First-principles data

| Formula | Symmetry | Case | Method | Remark | Result |
|---|---|---|---|---|---|
| HfZrTa2Se8 | P2/m | +3% biaxial strain in the (001) plane | r2SCAN+D3(BJ) | - | D(E) averaged from about 0.4 eV below to about 0.4 eV above EF 0.458 states/eV per atom; energy relative to the unstrained structure 19.63 meV per atom; average in-plane stress (tensile positive) 4.235 GPa |
| Sn3C2Ge | P63mc | -2.25% biaxial strain in the (0001) plane | DFT-PBEsol | - | D(E) averaged from about 0.4 eV below to about 0.4 eV above EF 0.328 states/eV per atom; energy relative to the unstrained structure 9.077 meV per atom; average in-plane stress (tensile positive) -1.434 GPa |
| MgAg2 | P63/mmc | - | DFT-PBEsol | - | D(E) averaged from about 0.4 eV below to about 0.4 eV above EF 0.385 states/eV per atom |
| Co2Si-type GeNi₂ | - | (001) plane strained biaxially by -1.5% | DFT (LDA) | - | D(E) averaged from about 0.4 eV below to about 0.4 eV above EF 0.494 states/eV per atom |
| V3TaNb2C6 | P-6 | +3.6% shear strain between [11-20] and [1-100] | DFT-r2SCAN | - | D(E) averaged from about 0.4 eV below to about 0.4 eV above EF 0.466 states/eV per atom |
| TaVN2 | P3m1 | -3% uniaxial strain along [0001], other dimensions held | WC | - | D(E) averaged from about 0.4 eV below to about 0.4 eV above EF 0.530 states/eV per atom |
| hexagonal Na₂S₆TeV₃ | P6̄2m, hexagonal | - | DFT-PBEsol | - | D(E) averaged from about 0.4 eV below to about 0.4 eV above EF 0.402 states/eV per atom |
| hexagonal HfSi | P6₃/mmc, hexagonal | input structure: wurtzite (B4) | DFT-PBE | - | D(E) averaged from about 0.4 eV below to about 0.4 eV above EF 0.228 states/eV per atom; energy difference ΔE with respect to the Cmmm phase 304.1 meV per atom |
| Cr2MnSb3 | P-3m1 | -1% biaxial strain in the (0001) plane | DFT-PBEsol | - | D(E) averaged from about 0.4 eV below to about 0.4 eV above EF 0.645 states/eV per atom; spin polarization P close to the Fermi level 4.09 %; highest spin magnetic moment among all atomic sites 2.719 μ_B; energy relative to the unstrained structure 2.109 meV per atom; average in-plane stress (tensile positive) -1.714 GPa |
| monoclinic Ge₂IrPt₇Si₆ | Pm, monoclinic | constrained to the IrNi₇Ge₂Si₆ lattice | DFT-r2SCAN | - | D(E) averaged from about 0.4 eV below to about 0.4 eV above EF 0.185 states/eV per atom |
| trigonal C₅GeSi₆ | P3m1, trigonal | - | rev-vdW-DF2 | doubtful: the average over energy may be far from the value at the Fermi level itself, and can even change the other way | D(E) averaged from about 0.4 eV below to about 0.4 eV above EF 0.147 states/eV per atom |
| NbSiC2 | P3m1 | P3m1 order with 38% unlike pairs | DFT-r2SCAN | - | D(E) averaged from about 0.4 eV below to about 0.4 eV above EF 0.366 states/eV per atom |
| NbZrTi2O8 | I-4m2 | - | AM05 | - | D(E) averaged from about 0.4 eV below to about 0.4 eV above EF 0.286 states/eV per atom; spin polarization P close to the Fermi level 8.54 %; highest spin magnetic moment among all atomic sites 0.119 μ_B |
| Ta2NbCN2 | Cm | Cm order with 56% unlike pairs | DFT-PBE | - | D(E) averaged from about 0.4 eV below to about 0.4 eV above EF 0.235 states/eV per atom; ΔE vs. Pm order -1.687 meV per atom |
| orthorhombic Al₃AsB₃N₅ | Amm2, orthorhombic | - | LAK | - | D(E) averaged from about 0.4 eV below to about 0.4 eV above EF 0.097 states/eV per atom |
| orthorhombic HfSi₈Ti₃W₃Zr | Pmm2, orthorhombic | (001) plane strained biaxially by +1.2% | DFT-PBE | - | D(E) averaged from about 0.4 eV below to about 0.4 eV above EF 0.543 states/eV per atom; average in-plane stress (tensile positive) 3.076 GPa |
| orthorhombic ordered ZrGe₀.₅Si₀.₅Te₄ | Pmmm, orthorhombic | - | DFT-PBEsol | - | D(E) averaged from about 0.4 eV below to about 0.4 eV above EF 0.609 states/eV per atom |
| hexagonal HfMo₂N₃ | P6₃/mmc, hexagonal | - | DFT-PBE | - | D(E) averaged from about 0.4 eV below to about 0.4 eV above EF 0.350 states/eV per atom; ΔE vs. P6̄m2 order -17.77 meV per atom |
| trigonal Ga₄GeTe₇ | P3̄m1, trigonal | - | rev-vdW-DF2 | - | D(E) averaged from about 0.4 eV below to about 0.4 eV above EF 0.461 states/eV per atom |
| Mg10GeBi | C2 | at 1.5 GPa | PBE+D3(BJ) | - | D(E) averaged from about 0.4 eV below to about 0.4 eV above EF 0.435 states/eV per atom |
| monoclinic ordered W₀.₅Mo₀.₅Se₀.₂₅Te₁.₇₅ | Pm, monoclinic | - | DFT (LDA) | - | D(E) averaged from about 0.4 eV below to about 0.4 eV above EF 0.310 states/eV per atom |
| LiSr2Ge3 | Pnnm | - | DFT-PBEsol | - | D(E) averaged from about 0.4 eV below to about 0.4 eV above EF 0.253 states/eV per atom |
| hexagonal C₃Hf₂Mo | P6₃mc, hexagonal | - | DFT-r2SCAN | - | D(E) averaged from about 0.4 eV below to about 0.4 eV above EF 0.502 states/eV per atom; spin polarization P close to the Fermi level 18.84 %; highest spin magnetic moment among all atomic sites 0.706 μ_B |
| V2WMoS8 | P-6m2 | - | LDA+U | - | D(E) averaged from about 0.4 eV below to about 0.4 eV above EF 0.124 states/eV per atom; spin polarization P close to the Fermi level 9.75 %; highest spin magnetic moment among all atomic sites 1.135 μ_B |